{"compound": "SrAlNbO5", "space_group": "C2/c, monoclinic", "system": "(110) facet, terminated by Sr over O, from the bulk band edges", "method": "DFT-HSE06", "CBM depth below vacuum [eV]": 0.31}
{"compound": "NaErSe2", "space_group": "R-3m, rhombohedral", "system": "(10-14) facet, terminated by Se over NaEr, from the bulk band edges", "method": "DFT-HSE06", "remark": "4f levels left out", "CBM depth below vacuum [eV]": 2.79}
{"compound": "Nb2RuPtSn2", "space_group": "I-42d, tetragonal", "system": "(001) facet, terminated by half a layer of RuPt over Nb2Sn2, from the bulk band edges", "method": "DFT-r2SCAN", "CBM depth below vacuum [eV]": 3.91}
{"compound": "Yb2(C2O4)(HPO3)2·4H2O", "space_group": "P-1", "system": "(01-1) surface, ending in H over OH, from the bulk band edges", "method": "DFT-r2SCAN", "CBM depth below vacuum [eV]": 6.75}
{"compound": "Ni3Sn(PO4)4", "space_group": "Pm", "system": "(10-1) surface, ending in half a plane of O over NiO, from the bulk band edges", "method": "DFT-HSE06", "CBM depth below vacuum [eV]": 7.48}
{"compound": "Ba2TeF2", "space_group": "I4/mmm, tetragonal", "system": "(103) facet, terminated by F over Ba, from the bulk band edges", "method": "r2SCAN+rVV10", "CBM depth below vacuum [eV]": 1.21}
{"compound": "delafossite YCuO2", "space_group": "R-3m, rhombohedral", "system": "(01-15) facet, terminated by half a layer of Cu over YO2, from the bulk band edges", "method": "DFT-HSE06", "CBM depth below vacuum [eV]": 1.19}
{"compound": "La7Mo7O30", "space_group": "R-3, rhombohedral", "system": "(11-20) facet, terminated by O over O and La, from the bulk band edges", "method": "r2SCAN+U", "CBM depth below vacuum [eV]": 4.04}
{"compound": "Sn2IF3", "space_group": "Cmcm, orthorhombic", "system": "(172) facet, terminated by Sn2IF3 over Sn2IF3, from the bulk band edges", "method": "DFT-HSE06", "CBM depth below vacuum [eV]": 2.72}
{"compound": "MgGa2F6", "space_group": "C2/c, monoclinic", "system": "(010) facet, terminated by 2 F over 2 F and Mg, from the bulk band edges", "method": "DFT-HSE06", "CBM depth below vacuum [eV]": 3.12}
{"compound": "La3Au3Bi4", "space_group": "I-43d, cubic", "system": "(110) facet, terminated by half a layer of Bi over LaAu, from the bulk band edges", "method": "r2SCAN+rVV10", "CBM depth below vacuum [eV]": 3.92}
{"compound": "Ag2HgSnSeS3", "space_group": "Cm, monoclinic", "system": "(110) facet, terminated by half a layer of Hg over Se, from the bulk band edges", "method": "r2SCAN+rVV10", "CBM depth below vacuum [eV]": 5.31}
{"compound": "Sr2IrO5", "space_group": "Pnma, orthorhombic", "system": "(100) facet, terminated by SrO2 (out of SrIrO2) over O, Ir (out of SrIrO2) and O, from the bulk band edges", "method": "DFT-r2SCAN", "CBM depth below vacuum [eV]": 4.28}
{"compound": "TlEuMo2O8", "space_group": "P4/nnc, tetragonal", "system": "(101) facet, terminated by half a layer of Tl over O, from the bulk band edges", "method": "DFT-r2SCAN", "CBM depth below vacuum [eV]": 7.17}
{"compound": "NiMnO2F2", "space_group": "P2/c, monoclinic", "system": "(010) facet, terminated by 2 F over Ni, from the bulk band edges", "method": "DFT-HSE06", "CBM depth below vacuum [eV]": 4.19}
{"compound": "SrFeF5", "space_group": "P21/c, monoclinic", "system": "(001) facet, terminated by F over F and F, from the bulk band edges", "method": "r2SCAN+U", "CBM depth below vacuum [eV]": 5.15}
{"compound": "GaAl3N4", "space_group": "P-43m, cubic", "system": "(110) facet, terminated by Al2N2 over GaAlN2, from the bulk band edges", "method": "DFT-r2SCAN", "CBM depth below vacuum [eV]": 2.27}
{"compound": "lead monosulfide", "space_group": "Cmcm, orthorhombic", "system": "(111) facet, terminated by PbS over PbS, from the bulk band edges", "method": "r2SCAN+rVV10", "CBM depth below vacuum [eV]": 3.67, "measured": "PbS (Fm-3m): electron affinity = 4.6 eV (300 K)"}
{"compound": "Cd(H2PO3)2·H2O", "space_group": "P-1, triclinic", "system": "(010) facet, terminated by H over O, from the bulk band edges", "method": "DFT-HSE06", "CBM depth below vacuum [eV]": 1.94}
{"compound": "tellurium pentoxide", "space_group": "P21, monoclinic", "system": "(100) facet, terminated by O over O, from the bulk band edges", "method": "DFT-HSE06", "CBM depth below vacuum [eV]": 6.32}
{"compound": "YOF", "space_group": "Pnma", "system": "(101) surface, ending in F over F, from the bulk band edges", "method": "DFT-HSE06", "CBM depth below vacuum [eV]": 0.68}
{"compound": "Al2(B3O7)(OH)", "space_group": "Pnma, orthorhombic", "system": "(001) facet, terminated by O over 2 Al, from the bulk band edges", "method": "DFT-r2SCAN", "CBM depth below vacuum [eV]": 1.70}
{"compound": "dipotassium fluorophosphate", "space_group": "Pnma, orthorhombic", "system": "(001) facet, terminated by O (out of OF) over F (out of OF), K, P, 2 O, K, K, 2 O, P, K, OF, OF and K, from the bulk band edges", "method": "DFT-r2SCAN", "CBM depth below vacuum [eV]": 1.00}
{"compound": "YAsP4", "space_group": "P21/m, monoclinic", "system": "(010) facet, terminated by half a layer of YAs over P, from the bulk band edges", "method": "DFT-r2SCAN", "CBM depth below vacuum [eV]": 4.62}
{"compound": "HgGa4As4S", "space_group": "R3m, rhombohedral", "system": "(11-20) facet, terminated by HgGa4As4S over HgGa4As4S, from the bulk band edges", "method": "DFT-r2SCAN", "CBM depth below vacuum [eV]": 4.55}
{"compound": "hafnium oxysulfide", "space_group": "P213, cubic", "system": "(111) facet, terminated by 3 S over 3 Hf, from the bulk band edges", "method": "DFT-r2SCAN", "CBM depth below vacuum [eV]": 3.97}
{"compound": "dimagnesium silicate", "space_group": "P-3m1, trigonal", "system": "(10-10) facet, terminated by SiO over 2 O, from the bulk band edges", "method": "DFT-r2SCAN", "CBM depth below vacuum [eV]": 2.69}
{"compound": "Na4CoO4", "space_group": "P-1", "system": "(110) surface, ending in Na over O, from the bulk band edges", "method": "DFT-HSE06", "CBM depth below vacuum [eV]": 1.79}
{"compound": "Rb3Sc2Cl9", "space_group": "R-3c, rhombohedral", "system": "(01-12) facet, terminated by half a layer of Cl over Rb, from the bulk band edges", "method": "DFT-HSE06", "CBM depth below vacuum [eV]": 2.91}
{"compound": "BiTiSbO6", "space_group": "P-31c, trigonal", "system": "(10-10) facet, terminated by half a layer of Bi2O4 over TiSb, from the bulk band edges", "method": "DFT-HSE06", "CBM depth below vacuum [eV]": 3.39}
{"compound": "scheelite LuNbO4", "space_group": "I41/a", "system": "(101) surface, ending in O over Lu, from the bulk band edges", "method": "DFT-HSE06", "CBM depth below vacuum [eV]": 1.35}
{"compound": "TcP3", "space_group": "Pnma", "system": "(100) surface, ending in P over Tc, from the bulk band edges", "method": "DFT-HSE06", "CBM depth below vacuum [eV]": 4.54}